- Zr3Sb4 (I4/mmm): DFT-LDA near-Fermi-level density of states (DOS, window half-width ≈ 0.4 eV) 0.559 states/eV per atom
- Ba<sub>2</sub>PdSe (R-3m): r2SCAN meta-GGA computed band gap E<sub>g</sub> 1.10 eV
- ordered Cs<sub>0.5</sub>Rb<sub>0.5</sub>AuO (Immm): MACE-MPA-0 (machine-learned potential) Voigt–Reuss–Hill shear modulus 9.91 GPa, modulus of elasticity (Hill average) 26.20 GPa, highest zone-center phonon frequency of the computed cell 488.6 cm-1, ΔE<sub>mix</sub> vs. I4/mmm RbAuO and I4/mmm CsAuO 5.024 meV atom⁻¹, Hill-averaged Poisson ratio 0.322, longitudinal wave velocity of the polycrystalline aggregate 2.389 km/s
- Zn<sub>2</sub>GeTe<sub>4</sub> (I-42m), (101) facet, slab thickness = 5.3 Å: HSEsol ionization potential 5.83 eV